Crystal  Space group  System  Method  Remark  Result
loss of one H atom from adsorbed AlHF2 to the Al/Ni-terminated NiAl(110) surface, leaving AlF2* and H*  -  -  harmonic transition-state theory on RPBE//rev-vdW-DF2  -  lg(k_fwd/s⁻¹) at 200 °C 13.0; lg(k_fwd/s⁻¹) at 300 °C 13.0; lg(k_fwd/s⁻¹) at 400 °C 13.1; base-10 logarithm of the per-site reverse rate constant in s⁻¹ at 300 °C and unit coverages 11.5; log10 of the reactive sticking probability at 300 °C 0.0
the aqueous cleavage of the Si-O bond of Si(OSiH3)2F-OSiH3 (a cluster model of SiO2) by HF with H3O⁺  -  3 further explicit waters, etchant at 1 mol/L, its parts already together, associative path  ωB97M-V/SMD//B3LYP-D4  this method missed its lab check  electronic energy change from the isolated reactants to the product complex -42.4 kJ/mol
amorphous In-Ga-Zn oxide (In:Ga:Zn = 1:2:1)  -  In atom (bonded to 4 O and 1 H; to 5 O without the defect; 1.91 Å from the defect) at an O vacancy holding two H (charge 0; as two H on metals; the missing O was bonded to 1 In, 2 Ga and 1 Zn; nearest metals Ga at 1.8 Å, Ga at 2.1 Å, In at 2.1 Å, Zn at 2.6 Å and Zn at 3.6 Å)  HSE06 on r2SCAN geometries  such values missed their lab check, which had only other elements; a learned potential made the glass  QCC C_Q for In-115 375 MHz
gaseous AsHCl2⁺  -  doublet, cation of: dichloroarsine  ωB97X-D3(BJ)  -  Hirshfeld charge q(As) 0.60 e; Hirshfeld charge q(H) 0.11 e; Hirshfeld charge on each Cl atom 0.14 e; net Hirshfeld spin population at the As site 0.56; net Hirshfeld spin population at the H site 0.09; Hirshfeld N_α − N_β for each Cl atom 0.17
IrLaP  I4_1md, tetragonal  r2SCAN-relaxed structure  PBEsol + Boltzmann transport with a constant relaxation time  the same calculation in r2SCAN missed its lab check on Hall coefficients for a constant mean free path; a component's sign depends on the scattering that is assumed  initial slope dρ_H/dB of the ordinary Hall resistivity for B ∥ a at 295 K (negative if electron-like) 1.71 ×10⁻¹⁰ m³/C; low-field ordinary Hall coeff. (295 K, B ∥ c, n-type negative) -0.905 ×10⁻¹⁰ m³/C; ordinary ⟨R_H⟩ (295 K, B → 0, orientation average) 0.836 ×10⁻¹⁰ m³/C
amorphous In-Ga-Zn oxide (In:Ga:Zn = 2:2:1)  -  O atom (bonded to 3 In and 1 Ga; 3.96 Å from the defect) at interstitial H (charge +1; as a hydroxyl; nearest metals In at 2.3 Å, In at 2.6 Å, In at 2.7 Å, In at 2.7 Å and Ga at 3.0 Å)  HSE06 on r2SCAN geometries  such values missed their lab check; a learned potential made the glass; includes a lasting rearrangement of the glass  ¹⁷O quadrupole coupling constant (C_Q) 2.54 MHz
NiSi (nickel monosilicide)  Pnma, orthorhombic  migration of the Pt interstitial, c > a > b  DFT-r2SCAN  not checked against measurements  energy barrier for migration parallel to [010] 2.93 eV; barrier to migration parallel to the (100) plane 3.05 eV; barrier to long-range 3D migration 3.11 eV; transition-state solution energy of Pt, highest saddle, vs. elemental bulk Pt 3.35 eV; energy of the true interstitial relative to the lowest-energy configuration, in which it occupies a host site 1.94 eV; direct interstitial hopping barrier (no intermediate substitutional configuration) 1.00 eV
bare amorphous InGaZnO4  -  F atom (bonded to B, and to Zn of the surface) of intact adsorbed BF3, coverage 0.86 per nm²  PBEsol ΔSCF on r2SCAN+rVV10 geometries  not checked against measurements; one small patch, and a learned potential made the glass  ΔE_B(F 1s) relative to B-bonded F in BF3 gas -3.17 eV
a Si vacancy near the interface of SiO2 on Si0.75Ge0.25(001) strained to Si  -  4.8 Å into the Si0.75Ge0.25 from interface 2, at a site bonded to 1 Ge + 3 Si  DFT-HSE06  one site in one model; a nearby site is lower; a lower state of another sort isn't counted; this method missed its lab check; includes rebonding  vertical transition level relative to the valence band maximum of Si0.75Ge0.25, q = 0 → -1 0.79 eV; relaxation energy after the vertical transition from charge 0 to -1 0.26 eV; vertical transition level relative to the valence band maximum of Si0.75Ge0.25, q = -1 → 0 0.30 eV; relaxation energy after the vertical transition from charge -1 to 0 0.23 eV; total mass-weighted displacement, 0/-1 5.3 amu^½ Å
gas-phase ion-pair formation e⁻ + AlCl(SMe) → AlCl⁺ + SMe⁻ + e⁻  -  -  r2SCAN-D4//ωB97X-D3(BJ)  not checked against measurements  E_th (thermochemical, 0 K) 9.31 eV
ZrCl4/a-SiO2 with 4.1 surface OH groups per nm²  -  non-dissociative adsorption, θ = 0.69 nm⁻²  r2SCAN+rVV10  this method missed its lab check; distant slab atoms move, so it may depend on the cell's size; one small patch, and a learned potential made the glass; the surface is metastable, as it has a lower form  adsorption energy, defined as E(adsorbate/surface) − E(surface) − E(free adsorbate) -1.28 eV
gaseous MnOCl2  -  name: dichlorooxomanganese  ωB97X-D3(BJ)  -  energy of zero-point vibrations 0.146 eV
wet-etch reaction in which aqueous OH⁻ breaks the Si-Si bond of silicon modeled as a SiF3-Si(SiH3)3 cluster  -  3 additional explicit water molecules, 1 M etchant, associative mechanism  PBE0-D3(BJ)/SMD//B3LYP-D4  this method missed its lab check  Gibbs energy of activation at 25 °C taken as the largest increase from the reactants or any preceding minimum 46.6 kJ/mol; log10 k (Eyring, per bond, k in s⁻¹, 25 °C, 1 M etchant) 4.6
the gas-phase abstraction TiCpCl3 + H → TiCpCl2 + HCl  -  -  PW6B95-D3(BJ)//ωB97X-D3(BJ)  the same calculation in ωB97M-V missed its lab check on activation energies  enthalpy of activation at 298 K (doublet pathway, from separated reactants) 16.0 kJ/mol
NH2/NH-terminated β-Si3N4(0001) (6.0 NH2/nm², 6.0 NH/nm²)  -  etch step (*N)2(*NH)Si(OH) + HF(g) → (*N)2(*NH)SiF + H2O(g) (HF replacing OH), in-plane cell area of 1.50 nm²  HSE06-D3(BJ)//r2SCAN+rVV10  -  computed energy gap E_g of the thin slab with its surface states prior to the reaction 4.39 eV; highest occupied level of the slab relative to the vacuum level before reaction -5.08 eV; vacuum-aligned LUMO level of the starting slab -0.69 eV; computed electronic gap of the thin slab model at the TS geometry, counting surface states 4.23 eV; computed E_g (thin slab with surface states, after the step, any gaseous product desorbed) 4.30 eV; slab HOMO energy vs. vacuum after reaction, with any gas-phase product removed -5.04 eV
HF-induced splitting of In(OH)F(H2O)-NHIn(OH)2(H2O) (InN model cluster) at its In–N bond under aqueous conditions  -  3 additional explicit water molecules, 1 M etchant, pathway in which the metal first binds the incoming group  LC-ωPBE-D3(BJ)/SMD//B3LYP-D4  this method missed its lab check; includes the metal's uptake of water; the metal may hold too few waters; forms with a further bridge, which can be much lower, were left out  ΔG(separated reactants → reactant complex) at 25 °C -49.9 kJ/mol; TS1 Gibbs energy minus the sum of the isolated reactant Gibbs energies (In-F formation, In-O scission, T = 25 °C) -11.7 kJ/mol; relative free energy of the pre-cleavage intermediate carrying a new non-aqua ligand on the metal (25 °C, sum of isolated reactants set to zero) -57.5 kJ/mol; Gibbs free energy of TS2 (In–N bond cleavage with H transfer) relative to the separated reactants at 25 °C 4.1 kJ/mol; ΔG(separated reactants → product complex) at 25 °C -64.2 kJ/mol
metal-insulator-metal structure with Pt(111) electrodes and an amorphous ZrO2 dielectric  -  Pt atom (bonded to 9 Pt at 2.75 to 2.85 Å and 1 Zr at 2.77 Å; in the electrode's outer plane) in a stack  r2SCAN ΔSCF  atoms' shifts narrowly missed their lab check; one small model of the interface  ΔE_B(Pt 4f) relative to the mean line inside the electrode -0.11 eV
the reaction HCN* → CN* + H* on Cu(111)  -  -  RPBE//rev-vdW-DF2  -  E_TS relative to the gas-phase reactant 1.15 eV
the gas-phase reaction BH3 + H2S → BH2(SH) + H2  -  -  r2SCAN-D4//PBE0-D3(BJ)  not checked against measurements  ΔrH(298 K) -99.1 kJ/mol
amorphous multicomponent oxide with In, Ga and Zn cations in a mole ratio of 3:1:1  -  In atom (neighbours O at 2.06, 2.08, 2.14, 2.18 and 2.28 Å; nearest metal In at 3.22 Å; 2.65 Å from the defect) at interstitial H (charge +1; as a hydroxyl; nearest metals Ga at 2.5 Å, Zn at 2.6 Å, In at 2.7 Å, In at 2.9 Å and In at 3.1 Å)  DFT-r2SCAN  such values missed their lab check, which had only other elements; a learned potential made the glass  QCC C_Q for In-115 -283 MHz; η_Q 0.42
bare Rh(111) surface  -  C atom (bonded to H, C and S, and to Rh of the surface; one of 2 alike) of intact adsorbed thiophene, adsorbate coverage of 1.01 per nm²  PBEsol ΔSCF on r2SCAN+rVV10 geometries  its lab check passed, but had no case like this; at best metastable, as a reacted form is lower  C 1s binding energy (referenced to the Fermi level, calibrated to one measured line) 284.71 eV
a-HfO2 with a surface OH coverage of 6.7 per nm²  -  reaction [C5H7O2]* + Ru(tmm)(CO)3 → [C5H7O2]Ru(tmm)(CO)2* + CO (Ru(tmm)(CO)3 = tricarbonyl(trimethylenemethane)ruthenium) at a full inhibitor layer of acetylacetone (enol) (bound by Hacac + OH* → C5H7O2* + H2O; 3.3 per nm²), less one molecule per cell,, supercell area of 1.19 nm²  HSE06-D3(BJ)//r2SCAN+rVV10  not checked against measurements; one patch of a glass that a learned potential made  adsorbed-product state energy with respect to the isolated reactants 0.80 eV; ΔE_rxn (separated reactants → separated products) 0.96 eV
Sc-O bond breaking by acid hydrolysis (H3O⁺, aqueous) in the ScF2(H2O)-OSc(OH)2(H2O) cluster model of Sc2O3  -  3 additional explicit water molecules, 1 M etchant, hydrolysis  ωB97M-V/C-PCM//B3LYP-D4  this method missed its lab check; the metal has fewer neighbors than in many solids, so may react far more easily than its film; the metal may hold too few waters; ωB97M-V's barriers on metals are below measured ones; forms with a further bridge, which can be much lower, were left out  Gibbs energy of activation at 25 °C taken as the largest increase from the reactants or any preceding minimum 68.9 kJ/mol; log10 k (Eyring, per bond, k in s⁻¹, 25 °C, 1 M etchant) 0.7
monoclinic zirconia  -  nearest-neighbor H_i–Hf_Zr pair, charge -1, C1 symmetry, local vibrational mode: the 2nd highest of 3  DFT-r2SCAN  -  proportion of the vibrational mode's kinetic energy localised on the hydrogen of the defect 0.97